Calculated properties

orthorhombic TiNb2Ru3As3 (titanium niobium ruthenium arsenide) (Amm2) / GGA-PBEsol / net magnetic moment μ: 0.00 Bohr magnetons per atom
Nd5GeSb3 (P63/mcm) / r²SCAN (remark: 4f moments left out) / net magnetic moment μ: 0.21 Bohr magnetons per atom
monoclinic TcO(SeO3) (P21/m) / r2SCAN+rVV10 / net magnetic moment μ: 0.00 Bohr magnetons per atom
tetragonal HfMnPd2 intermetallic (I4/mmm) / r²SCAN / net magnetic moment μ: 0.00 Bohr magnetons per atom